First-principles data

BN (P-6m2) by PET-MAD-S 1.6 (machine-learned potential) (remark: doubtful: it includes the strain energy of another functional's geometry) -> energy relative to the P63/mmc structure -6.71 meV/atom